Relaxed structures from a DFT study of C on Al's site at the threading mixed (a+c) dislocation in AlN (P63mc)

They can include metastable forms and reference structures, such as a clean host or a free molecule. Learned potentials proposed many of the starting structures, and made any amorphous part.

The defect in the dipole's cell (Al335CN336, net moment 1 μB), relaxed in r2SCAN:
672
Lattice="18.421 -18.8895 1.8583 18.7425 18.8895 -2.6399 0 0 9.9566" pbc="T T T"
N 16.708 11.738 -1.476
N 22.893 11.657 -1.548
Al 27.514 7.218 -1.399
N 19.829 11.697 -1.43
N 15.299 14.492 -1.376
Al 25.945 9.852 -1.265
N 18.459 14.418 -1.258
N 21.549 14.377 -1.289
Al 24.445 7.211 -1.064
Al 13.5 9.942 -1.145
Al 26.096 4.585 -1.022
Al 15.115 7.203 -0.995
Al 22.877 9.874 -0.997
Al 24.46 12.521 -1.022
N 17.295 17.148 -0.982
N 20.378 17.097 -0.988
Al 18.264 7.214 -0.88
Al 21.374 7.203 -0.902
Al 16.657 9.919 -0.942
Al 19.788 9.896 -0.892
Al 15.14 12.651 -0.939
Al 16.841 4.515 -0.792
Al 19.968 4.519 -0.759
Al 23.052 4.521 -0.827
Al 18.297 12.601 -0.802
Al 21.402 12.571 -0.827
Al 34.468 1.007 -0.664
Al 27.901 2.019 -0.733
Al 31.375 1.322 -0.601
Al 18.689 1.819 -0.569
Al 21.778 1.819 -0.586
Al 24.858 1.849 -0.65
Al 16.943 15.331 -0.616
Al 20.057 15.284 -0.588
Al 29.597 -0.503 -0.527
Al 23.598 -0.88 -0.364
Al 26.674 -0.807 -0.368
N 31.867 4.803 -0.421
Al 18.89 18.01 -0.292
Al 25.464 -3.566 -0.092
Al 9.437 0.453 -0.074
Al 33.311 3.763 -0.139
N 30.388 -4.29 -0.006
Al 6.544 0.778 0.048
Al 3.483 0.868 0.05
N 7.091 4.415 -0.019
Al 28.654 -3.46 0.133
Al 27.195 -6.246 0.199
Al 13.181 -3.681 0.233
N 8.837 7.1 0.306
Al 5.422 3.538 0.38
N 10.375 4.269 0.483
N 29.067 4.617 0.474
N 27.445 7.242 0.482
N 10.41 9.917 0.467
Al 30.359 -6.132 0.558
N 8.715 -4.669 0.629
Al 8.616 3.433 0.599
N 25.9 9.88 0.62
Al 11.77 -6.372 0.706
Al 7.193 6.207 0.7
N 11.968 7.115 0.659
N 7.174 -7.281 0.792
N 24.424 7.211 0.825
N 13.523 9.943 0.772
N 32.637 -1.617 0.894
N 26.058 4.568 0.862
Al 29.036 6.468 0.92
N 15.131 7.191 0.918
N 22.853 9.888 0.896
N 24.411 12.56 0.865
Al 10.265 -9.022 0.98
Al 10.27 -3.878 0.994
C 30.106 3.987 1.046
N 13.683 4.41 0.969
Al 10.363 6.124 1.046
N 18.275 7.207 1.024
N 21.372 7.201 0.994
Al 27.474 9.014 1.045
N 16.666 9.922 0.966
N 19.781 9.904 1.008
N 15.156 12.666 0.971
Al 32.228 -3.428 1.085
N 16.862 4.494 1.116
N 19.983 4.506 1.141
N 23.053 4.509 1.068
N 18.285 12.619 1.102
N 21.371 12.596 1.069
Al 8.745 -6.416 1.202
N 5.815 -4.578 1.162
N 34.507 1.022 1.236
N 27.938 1.948 1.152
Al 11.94 8.972 1.203
N 31.453 1.274 1.293
N 12.504 1.61 1.331
N 15.613 1.763 1.319
N 18.712 1.801 1.333
N 21.802 1.803 1.315
N 24.884 1.829 1.254
Al 25.989 6.354 1.339
N 20.009 15.318 1.313
N 16.903 15.354 1.29
N 29.553 -0.574 1.352
Al 13.559 6.258 1.423
Al 24.41 8.989 1.381
Al 13.519 11.782 1.366
N 7.789 -1.97 1.494
N 20.535 -0.907 1.544
N 23.616 -0.899 1.536
N 26.674 -0.843 1.528
Al 12.164 3.439 1.544
Al 27.549 3.7 1.462
Al 15.078 9.022 1.464
Al 22.907 11.655 1.54
N 4.716 -1.837 1.596
N 11.32 -1.33 1.632
N 14.358 -0.994 1.636
N 17.448 -0.917 1.574
Al 34.253 -0.806 1.583
Al 16.718 6.314 1.603
Al 19.844 6.312 1.643
Al 22.933 6.309 1.559
Al 18.223 9.013 1.585
Al 21.333 8.992 1.559
Al 16.692 11.725 1.594
Al 19.825 11.688 1.648
N 18.842 18.049 1.607
N 22.314 -14.388 1.701
N 19.192 -14.339 1.707
Al 7.377 -3.75 1.723
N 22.354 -3.618 1.746
Al 15.327 3.583 1.723
Al 24.611 3.636 1.669
N 33.37 3.772 1.727
Al 15.259 14.452 1.686
N 19.253 -3.612 1.76
N 25.486 -3.595 1.817
Al 31.324 -0.56 1.763
N 9.412 0.484 1.789
Al 18.458 3.614 1.784
Al 21.555 3.612 1.767
Al 18.434 14.393 1.815
Al 21.533 14.357 1.794
Al 18.823 -17.976 1.926
N 16.129 -14.27 1.852
N 20.926 -11.686 1.862
N 24.077 -11.736 1.928
N 17.827 -11.641 1.949
N 22.55 -9.019 1.935
N 20.945 -6.316 1.879
N 24.071 -6.321 1.925
N 16.181 -3.63 1.865
N 6.554 0.816 1.938
N 3.505 0.895 1.949
Al 26.479 0.979 1.909
Al 29.594 1.308 1.859
N 19.431 -8.99 1.95
N 17.849 -6.303 1.958
Al 4.384 -3.646 1.973
N 28.67 -3.481 2.034
Al 14.131 0.835 2.013
Al 17.205 0.898 1.997
Al 20.292 0.906 1.987
Al 23.383 0.917 1.958
Al 33.039 1.978 1.983
N 16.346 -8.966 2.115
N 25.697 -9.027 2.063
N 27.222 -6.263 2.11
N 13.155 -3.754 2.1
Al 17.269 17.119 2.089
Al 20.349 17.072 2.087
Al 20.717 -15.296 2.197
N 14.762 -11.571 2.205
N 14.782 -6.333 2.179
Al 19.026 -1.801 2.216
Al 22.112 -1.801 2.197
Al 25.202 -1.768 2.215
Al 28.296 -1.643 2.221
Al 11.172 0.523 2.176
Al 17.634 -15.255 2.266
Al 15.954 -1.822 2.285
Al 9.484 -1.489 2.331
Al 6.335 -1.019 2.272
Al 3.23 -0.925 2.323
N 5.446 3.572 2.288
N 30.316 3.864 2.315
Al 19.362 -12.582 2.431
Al 22.467 -12.617 2.416
N 13.266 -8.955 2.436
Al 20.823 -4.507 2.383
Al 23.943 -4.499 2.413
Al 12.902 -1.965 2.394
Al 20.982 -9.903 2.505
Al 19.409 -7.199 2.521
Al 22.511 -7.212 2.498
N 30.408 -6.139 2.479
Al 17.748 -4.503 2.454
N 8.629 3.436 2.489
Al 16.296 -12.533 2.597
Al 17.898 -9.878 2.601
Al 24.105 -9.931 2.557
Al 25.652 -7.196 2.61
N 11.714 -6.335 2.584
Al 27.121 -4.417 2.567
Al 8.186 1.592 2.645
Al 5.102 1.742 2.647
Al 2.018 1.801 2.643
Al 31.974 4.619 2.648
N 7.222 6.226 2.609
N 11.711 -11.562 2.666
Al 16.35 -7.195 2.684
Al 14.723 -4.545 2.651
Al 27.248 -9.947 2.756
N 10.143 -3.656 2.764
N 28.958 6.398 2.781
Al 14.843 -9.838 2.857
N 10.202 -8.984 2.86
Al 28.803 -7.121 2.873
N 27.425 8.989 2.932
Al 13.288 -12.467 2.99
Al 13.3 -7.195 3.003
N 32.166 -3.446 2.968
Al 7.094 4.375 3.044
N 10.42 6.125 2.969
N 8.686 -6.358 3.081
Al 11.704 -4.546 3.1
Al 30.431 -4.303 3.077
N 11.975 8.961 3.12
N 25.943 6.318 3.229
Al 11.794 -9.827 3.261
N 27.523 3.687 3.3
N 13.587 6.243 3.334
N 24.374 8.971 3.27
N 13.545 11.791 3.283
N 12.146 3.45 3.437
Al 8.807 7.088 3.367
N 15.096 9.019 3.375
N 22.891 11.659 3.431
Al 10.262 -7.237 3.451
N 34.208 -0.771 3.479
Al 29.026 4.703 3.505
N 16.715 6.301 3.509
N 19.822 6.295 3.544
N 22.896 6.283 3.454
N 18.222 9.012 3.489
N 21.315 8.984 3.456
Al 10.382 9.912 3.529
N 16.705 11.743 3.503
N 19.828 11.699 3.548
N 7.278 -3.664 3.59
N 31.268 -0.568 3.64
N 15.306 3.562 3.63
N 24.563 3.598 3.563
Al 10.423 4.298 3.569
Al 27.49 7.261 3.605
N 15.292 14.507 3.604
Al 8.832 -4.62 3.747
N 18.426 3.589 3.689
N 21.512 3.581 3.667
Al 11.95 7.126 3.719
Al 25.938 9.864 3.716
N 18.456 14.422 3.721
N 21.547 14.379 3.69
N 18.849 -17.95 3.827
N 26.449 0.959 3.81
N 29.569 1.385 3.774
Al 13.5 9.944 3.833
Al 7.219 -7.255 3.889
N 4.318 -3.601 3.865
N 14.105 0.801 3.908
N 17.17 0.866 3.897
N 20.251 0.874 3.888
N 23.34 0.882 3.859
N 33.025 2.038 3.866
Al 24.437 7.215 3.915
Al 32.626 -1.668 3.98
Al 13.659 4.453 4.029
Al 26.064 4.589 3.988
Al 15.114 7.204 3.983
Al 16.655 9.922 4.037
Al 22.874 9.877 3.982
Al 24.457 12.526 3.957
Al 15.137 12.658 4.04
N 20.375 17.099 3.99
N 17.289 17.158 3.994
N 20.739 -15.269 4.1
N 18.986 -1.834 4.115
N 22.075 -1.832 4.098
N 25.171 -1.799 4.117
N 28.257 -1.676 4.113
N 11.154 0.554 4.052
Al 18.263 7.215 4.098
Al 21.371 7.205 4.077
Al 19.786 9.898 4.087
N 17.658 -15.229 4.163
N 15.912 -1.86 4.182
N 9.426 -1.382 4.234
N 6.277 -0.965 4.175
N 3.176 -0.88 4.224
Al 27.913 2.041 4.241
Al 16.84 4.516 4.187
Al 19.964 4.519 4.22
Al 23.04 4.523 4.157
Al 18.295 12.604 4.177
Al 21.401 12.573 4.151
N 19.366 -12.561 4.329
N 22.482 -12.594 4.319
Al 5.827 -4.596 4.258
N 17.705 -4.531 4.348
N 20.794 -4.527 4.284
N 23.929 -4.518 4.321
N 12.882 -2.02 4.273
Al 34.482 0.98 4.313
Al 31.43 1.208 4.281
Al 24.859 1.85 4.331
N 20.978 -9.893 4.405
N 19.384 -7.206 4.418
N 22.503 -7.217 4.403
Al 12.504 1.676 4.401
Al 15.595 1.793 4.393
Al 18.688 1.819 4.409
Al 21.778 1.819 4.392
Al 16.943 15.339 4.364
Al 20.057 15.287 4.391
Al 17.362 -17.041 4.547
N 16.289 -12.511 4.487
N 17.877 -9.87 4.495
N 24.117 -9.924 4.465
N 25.663 -7.206 4.523
N 14.661 -4.581 4.535
N 27.12 -4.443 4.483
Al 29.573 -0.475 4.48
N 8.136 1.655 4.537
N 1.975 1.843 4.543
N 5.062 1.789 4.547
N 31.81 4.634 4.535
N 16.305 -7.21 4.574
Al 7.735 -2.041 4.593
Al 20.513 -0.89 4.621
Al 23.596 -0.88 4.615
Al 26.665 -0.803 4.615
N 27.276 -9.956 4.673
N 14.8 -9.85 4.745
Al 4.684 -1.868 4.673
Al 11.29 -1.211 4.726
Al 14.343 -0.952 4.713
Al 17.43 -0.894 4.652
Al 18.888 18.013 4.688
Al 19.232 -14.373 4.787
Al 22.336 -14.417 4.774
N 28.834 -7.138 4.792
Al 19.239 -3.596 4.838
Al 22.334 -3.601 4.819
Al 33.386 3.696 4.804
Al 16.199 -14.313 4.928
N 13.239 -12.479 4.874
Al 20.94 -11.7 4.939
N 13.241 -7.225 4.888
Al 16.179 -3.606 4.95
Al 25.463 -3.565 4.888
Al 9.437 0.453 4.904
Al 17.86 -11.661 5.032
Al 24.072 -11.748 4.997
Al 19.44 -8.99 5.031
Al 22.544 -9.017 5.009
Al 17.853 -6.294 5.042
Al 20.937 -6.305 4.956
Al 24.053 -6.306 4.998
N 11.619 -4.627 4.969
N 30.384 -4.289 4.968
Al 6.543 0.778 5.026
Al 3.483 0.868 5.028
N 7.091 4.415 4.96
N 11.742 -9.86 5.141
Al 25.677 -9.026 5.13
Al 28.654 -3.459 5.109
Al 16.372 -8.975 5.205
Al 27.195 -6.244 5.178
Al 13.181 -3.679 5.211
Al 14.821 -11.624 5.301
N 10.204 -7.271 5.33
Al 14.804 -6.316 5.274
N 28.999 4.651 5.334
N 8.837 7.101 5.285
Al 5.422 3.538 5.359
N 10.41 9.918 5.446
Al 13.317 -8.973 5.533
Al 30.359 -6.127 5.535
N 10.375 4.27 5.461
N 27.461 7.247 5.486
N 8.715 -4.662 5.609
Al 8.616 3.433 5.577
N 11.968 7.116 5.637
N 25.905 9.879 5.601
Al 11.769 -6.366 5.684
Al 30.567 3.817 5.662
Al 7.193 6.208 5.678
Al 11.801 -11.6 5.761
N 7.17 -7.272 5.771
N 24.426 7.21 5.801
N 13.523 9.945 5.75
N 24.412 12.559 5.845
N 32.631 -1.587 5.885
N 13.683 4.41 5.947
N 26.084 4.556 5.867
Al 29.045 6.399 5.91
N 15.131 7.191 5.896
N 16.666 9.923 5.944
N 22.855 9.888 5.874
N 15.156 12.671 5.949
Al 10.26 -9.009 5.958
Al 10.27 -3.87 5.976
N 23.06 4.508 6.049
Al 10.363 6.124 6.025
N 18.275 7.207 6.002
N 21.374 7.2 5.973
Al 27.482 9.012 6.033
N 19.782 9.904 5.987
N 21.371 12.596 6.048
N 5.814 -4.574 6.14
Al 32.228 -3.407 6.082
N 27.956 1.977 6.128
N 16.862 4.494 6.095
N 19.985 4.505 6.12
N 18.284 12.621 6.08
Al 8.743 -6.409 6.181
N 34.483 1.039 6.221
N 31.431 1.377 6.169
N 24.885 1.824 6.228
Al 11.94 8.973 6.181
N 29.55 -0.512 6.346
N 12.504 1.61 6.309
N 15.613 1.762 6.298
N 18.712 1.8 6.312
N 21.803 1.802 6.293
Al 25.993 6.351 6.316
Al 13.52 11.783 6.344
N 20.01 15.319 6.292
N 16.904 15.361 6.269
N 17.317 -16.998 6.447
Al 27.671 3.767 6.448
Al 13.559 6.258 6.401
Al 15.078 9.022 6.442
Al 24.413 8.987 6.359
N 7.787 -1.967 6.473
N 20.534 -0.908 6.522
N 23.616 -0.899 6.515
N 26.674 -0.832 6.506
Al 12.165 3.439 6.523
Al 22.936 6.308 6.539
Al 21.334 8.991 6.538
Al 22.908 11.654 6.519
N 4.715 -1.836 6.575
N 11.319 -1.332 6.61
N 14.356 -0.995 6.615
N 17.447 -0.918 6.553
Al 34.253 -0.793 6.574
Al 24.63 3.631 6.645
Al 16.719 6.314 6.581
Al 19.845 6.312 6.622
Al 18.223 9.013 6.564
Al 16.692 11.726 6.572
Al 19.825 11.689 6.627
N 18.847 18.051 6.586
N 22.315 -14.388 6.679
N 19.194 -14.34 6.684
Al 7.376 -3.747 6.702
N 19.252 -3.614 6.738
N 22.354 -3.618 6.724
Al 31.317 -0.5 6.735
Al 15.328 3.582 6.701
Al 21.56 3.611 6.746
N 33.365 3.796 6.673
Al 15.261 14.457 6.666
N 16.135 -14.271 6.815
N 20.927 -11.686 6.84
N 16.18 -3.633 6.843
N 25.487 -3.59 6.796
N 9.412 0.485 6.767
Al 18.459 3.613 6.763
Al 18.434 14.395 6.793
Al 21.534 14.357 6.773
Al 18.827 -17.979 6.905
N 24.078 -11.735 6.907
N 17.827 -11.646 6.925
N 19.429 -8.991 6.928
N 22.55 -9.019 6.913
N 17.846 -6.308 6.937
N 20.944 -6.317 6.857
N 24.071 -6.32 6.903
N 6.553 0.818 6.916
N 3.502 0.896 6.927
Al 23.386 0.917 6.936
Al 26.495 0.999 6.877
Al 29.612 1.421 6.931
N 25.697 -9.026 7.041
Al 4.382 -3.643 6.952
N 28.673 -3.469 7.005
Al 14.132 0.834 6.991
Al 17.205 0.898 6.976
Al 20.292 0.906 6.965
Al 33.018 2.017 6.993
N 16.34 -8.98 7.094
N 27.223 -6.258 7.088
N 13.155 -3.757 7.078
Al 17.273 17.126 7.072
Al 20.351 17.073 7.066
Al 17.644 -15.258 7.243
Al 20.719 -15.297 7.176
N 14.758 -11.615 7.184
N 14.781 -6.339 7.158
Al 19.026 -1.802 7.194
Al 22.112 -1.801 7.176
Al 25.206 -1.761 7.194
Al 28.302 -1.623 7.191
Al 11.172 0.523 7.155
Al 15.953 -1.824 7.264
Al 9.481 -1.482 7.308
Al 6.333 -1.017 7.251
Al 3.229 -0.924 7.302
N 5.445 3.573 7.266
Al 19.365 -12.582 7.41
Al 22.468 -12.617 7.394
N 13.267 -8.971 7.415
Al 17.746 -4.506 7.433
Al 20.823 -4.507 7.362
Al 23.945 -4.497 7.391
Al 12.901 -1.968 7.373
N 30.446 3.633 7.427
Al 20.982 -9.903 7.483
Al 24.106 -9.93 7.535
Al 19.408 -7.2 7.5
Al 22.511 -7.211 7.477
N 30.409 -6.134 7.458
Al 27.125 -4.409 7.543
N 8.629 3.436 7.467
Al 16.309 -12.543 7.585
N 11.719 -11.595 7.629
Al 17.898 -9.882 7.581
Al 25.653 -7.194 7.588
N 11.718 -6.341 7.563
Al 14.722 -4.55 7.63
Al 8.186 1.593 7.624
Al 5.101 1.743 7.625
Al 2.016 1.802 7.622
N 7.222 6.226 7.588
Al 27.248 -9.946 7.734
Al 16.347 -7.204 7.663
N 10.145 -3.662 7.747
Al 31.963 4.622 7.733
Al 14.838 -9.863 7.836
N 10.21 -8.995 7.838
N 28.995 6.304 7.799
Al 13.284 -12.513 7.945
Al 28.803 -7.118 7.851
N 10.42 6.125 7.947
N 27.437 8.968 7.915
Al 13.3 -7.208 7.982
N 32.166 -3.433 7.957
Al 7.093 4.375 8.022
N 8.69 -6.363 8.059
Al 11.705 -4.553 8.079
Al 30.432 -4.298 8.058
N 11.975 8.96 8.098
Al 11.796 -9.857 8.239
N 25.943 6.314 8.198
N 24.377 8.966 8.248
N 27.61 3.706 8.335
N 13.587 6.242 8.312
Al 8.807 7.088 8.345
N 13.546 11.788 8.261
Al 10.267 -7.246 8.428
N 12.146 3.449 8.415
N 22.901 6.282 8.434
N 15.097 9.018 8.353
N 21.317 8.983 8.434
N 34.221 -0.753 8.465
N 24.581 3.595 8.536
Al 10.423 4.298 8.547
Al 29.261 4.55 8.508
N 16.716 6.3 8.487
N 19.824 6.294 8.522
N 18.224 9.01 8.467
Al 10.382 9.911 8.507
N 7.279 -3.666 8.569
N 31.309 -0.492 8.605
N 15.307 3.562 8.608
N 21.519 3.581 8.645
Al 8.833 -4.625 8.724
N 18.428 3.589 8.667
Al 11.95 7.126 8.698
N 18.842 -17.947 8.806
N 4.318 -3.601 8.844
N 23.338 0.882 8.839
N 26.437 0.956 8.781
N 29.524 1.31 8.811
Al 7.221 -7.257 8.868
N 14.105 0.8 8.887
N 17.17 0.866 8.875
N 20.251 0.874 8.866
N 33.001 2.079 8.879
Al 32.63 -1.635 8.951
N 11.154 0.554 9.03
Al 13.66 4.453 9.008
N 20.736 -15.268 9.079
N 17.651 -15.223 9.139
N 18.987 -1.834 9.094
N 22.076 -1.832 9.077
N 25.175 -1.8 9.096
N 28.262 -1.692 9.085
Al 5.828 -4.597 9.237
N 15.912 -1.861 9.16
N 9.426 -1.381 9.211
N 6.278 -0.965 9.154
N 3.177 -0.88 9.202
N 19.366 -12.559 9.307
N 22.482 -12.593 9.297
N 17.705 -4.531 9.326
N 20.794 -4.527 9.262
N 23.929 -4.518 9.299
N 12.882 -2.021 9.252
N 20.978 -9.893 9.383
N 24.117 -9.924 9.443
N 19.385 -7.206 9.396
N 22.504 -7.217 9.381
Al 12.504 1.676 9.379
Al 15.595 1.793 9.372
Al 17.355 -17.035 9.527
N 16.295 -12.51 9.471
N 17.879 -9.869 9.473
N 25.663 -7.207 9.501
N 14.661 -4.583 9.514
N 27.122 -4.446 9.461
N 8.136 1.655 9.515
N 1.974 1.844 9.521
N 5.062 1.789 9.525
N 16.306 -7.211 9.551
Al 7.736 -2.042 9.571
Al 17.43 -0.894 9.63
Al 20.514 -0.89 9.599
N 27.276 -9.956 9.651
N 14.801 -9.854 9.719
Al 4.685 -1.868 9.652
Al 11.29 -1.212 9.705
Al 14.343 -0.952 9.69
Al 19.228 -14.372 9.768
Al 22.334 -14.417 9.753
N 13.243 -12.492 9.807
N 28.834 -7.139 9.77
Al 19.239 -3.596 9.816
Al 22.334 -3.601 9.798
Al 16.188 -14.31 9.922
Al 20.94 -11.7 9.918
N 13.241 -7.233 9.866
Al 20.937 -6.305 9.935
N 11.622 -4.633 9.947
Al 16.179 -3.607 9.928
Al 17.862 -11.66 10.015
Al 24.072 -11.748 9.975
Al 19.441 -8.99 10.01
Al 22.545 -9.017 9.987
Al 17.853 -6.294 10.02
Al 24.054 -6.306 9.976
N 11.744 -9.885 10.12
Al 25.677 -9.027 10.108
Al 16.37 -8.976 10.182
Al 14.811 -11.63 10.276
N 10.207 -7.282 10.307
Al 14.803 -6.319 10.251
Al 13.315 -8.984 10.508
Al 11.812 -11.635 10.743
N 17.316 -16.992 11.423
